substrate-free (100) film of beta-Ga$_2$O$_3$ (C2/m) made up of 6 cationic layers, indexed with a 12.2 × 3.0 × 5.8 Å unit cell, 2×1 lateral cell, unpassivated faces, 2 Zn at Ga sites plus 1 vacant O site per 35 Å² cell, dopants in the innermost layers; LDA on r2SCAN+rVV10 geometries (remark: not checked against measurements); solution energy (taking up wurtzite ZnO and giving off β-Ga2O3): 0.841 eV per Zn; magnitude of the change in the vacuum-level step ΔE$_{vac}$ due to doping: 0.11 eV
a free-standing (100) film of 6 cation layers cut from polar orthorhombic (Pca21) Hf0.5Zr0.5O2, polar axis c, Hf and Zr in alternate planes, 1×2 cell, bare, doped with 1 Zn for Hf and 1 O vacancy per 51 Å² cell, dopants in the second cation layer at the face with the lower vacuum level before doping; one-shot HSE06 on r2SCAN+rVV10 orbitals and geometries (remark: not checked against measurements); Zn incorporation energy (source: wurtzite ZnO, sink: monoclinic HfO$_2$): 0.869 eV per Zn